When the Al-Au compound Al3Au (Pm-3m, cubic) is calculated with PBEsol, the density of states N(E) averaged over approximately E_F ± 0.4 eV is 0.412 states/eV per atom. We ran PET-OMAD-S (machine-learned potential) on a neutral La vacancy in lanthanum platinum zinc germanide La2PtZnGe2 (P-6m2, hexagonal) (24-atom supercell, elemental reference states) and found that its formation energy E_f is 3.8 eV. When a (10-10) slab of zirconium nitride ZrN (P6_3/mmc, hexagonal) (5.5 Å thick) is calculated with r2SCAN (remark: doubtful: it includes the strain energy of another functional's geometry), the E_surf is 2.1 J/m2. When SiMoN2 (P3m1, trigonal) is calculated with PBE, the density of states N(E) averaged over approximately E_F ± 0.4 eV is 0.130 states/eV per atom. We ran LDA on ZrSn3Se8 (P-3m1) (remark: doubtful: the gap is so narrow that the bands may be crossed or inverted) and found that its computed minimum direct energy gap is 0.191 eV. We ran PET-MAD-S 1.6 (machine-learned potential) on a Hf-on-Zr substitution in barium zirconium tantalum oxide Ba2ZrTaO6 (Fm-3m, cubic) (substitution level 1/4) and found that its substitution energy is -0.2 eV. When the (010) surface of GaAlAs2 (Cm) (10.1 Å film) is calculated with HSE06@PBE, the EA is 4.2 eV. When SnGe3AsS2Cl (Pm, monoclinic) is calculated with rev-vdW-DF2, the avg. distance from Sn to its 3 NNs is 2.663 angstrom and the avg. distance from Ge to its 3 NNs is 2.523 angstrom. When a 2D form of lead mercury telluride PbHgTe2 (P3m1, trigonal) (3 layers thick) is calculated with MS2 (remark: doubtful: the gap is so narrow that the bands may be crossed or inverted), the computed E_gap is 0.1 eV. When a (10-11) slab of GeSb2Se2Te2 (R-3m, rhombohedral) (7.1 Å thick) is calculated with PBEsol, the density of states N(E) averaged over approximately E_F ± 0.2 eV is 0.349 states/eV per atom. We ran r2SCAN+D4 on a (110) slab of rutile-type SiO2 (11.9 Å thick) and found that its EA is 3.5 eV. In the lab, SiO2 (amorphous) shows an electron affinity of 0.9 eV (300 K, approximate). We ran SevenNet-0+D3(BJ) (machine-learned potential) on the hafnium tin chloride HfSnCl8 (P2, monoclinic) and found that its arithmetic mean of the Voigt and Reuss shear moduli is 8.05 GPa, its isotropic Young's modulus in the Voigt–Reuss–Hill (VRH) scheme is 20.00 GPa, its frequency of the highest optical mode at Γ in the computed cell is 357.0 1/cm and its ΔH_mix relative to HfCl4 (P2/c) and SnCl4 (P2/c) is -3.946 meV atom⁻¹.